- Fe2Ni (P-3m1): DFT (r2SCAN) maximum ρλ over the transport axes 7.27 ×10⁻¹⁶ Ω m², current spin polarization 57 %
- Ca2PdGe3 (Fmmm): DFT (r2SCAN) maximum ρλ over the transport axes 40.2 ×10⁻¹⁶ Ω m²
- Sc5Au4In (#123): DFT (r2SCAN) maximum ρλ over the transport axes 14.8 ×10⁻¹⁶ Ω m²
- Ca2PaRh2 (#15): DFT (r2SCAN) maximum ρλ over the transport axes 46.0 ×10⁻¹⁶ Ω m²
- MnAsO2 (P-1): r2SCAN+U maximum ρλ over the transport axes 54.1 ×10⁻¹⁶ Ω m²
- HfZrAu2Ga2 (#187): DFT (r2SCAN) maximum ρλ over the transport axes 42.7 ×10⁻¹⁶ Ω m²
- Y3Mg2Pt3In (#38): DFT (r2SCAN) maximum ρλ over the transport axes 31.6 ×10⁻¹⁶ Ω m²
- Sr3Ag2Zn4 (#12): DFT (r2SCAN) maximum ρλ over the transport axes 21.0 ×10⁻¹⁶ Ω m²
- V5Cr6Al (#71): DFT (r2SCAN) maximum ρλ over the transport axes 17.8 ×10⁻¹⁶ Ω m², current spin polarization -11 %
- CaIrIn2Ga2 (#51): DFT (r2SCAN) maximum ρλ over the transport axes 43.8 ×10⁻¹⁶ Ω m²
- La8CoNiPt2 (#10): DFT (r2SCAN) maximum ρλ over the transport axes 40.7 ×10⁻¹⁶ Ω m², current spin polarization -20 %
- Mg2RhCu3 (#166): DFT (r2SCAN) maximum ρλ over the transport axes 12.7 ×10⁻¹⁶ Ω m²
- UPdIn (#189): DFT (r2SCAN) maximum ρλ over the transport axes 46.6 ×10⁻¹⁶ Ω m²
- Ca3Au2In (#123): DFT (r2SCAN) maximum ρλ over the transport axes 21.7 ×10⁻¹⁶ Ω m²
- Co3Ni3Si2 (#160): DFT (r2SCAN) maximum ρλ over the transport axes 9.80 ×10⁻¹⁶ Ω m², current spin polarization 76 %
- BaSr2Ni (#52): DFT (r2SCAN) maximum ρλ over the transport axes 110 ×10⁻¹⁶ Ω m²